Computed values

Calculations on cubic Mo1 Ti1 (space group Pm-3m) with r²SCAN yield a density of states within about 0.2 eV of the Fermi level of 1.715 states/eV per atom and a mean Fermi velocity of 4.266 10⁵ m/s.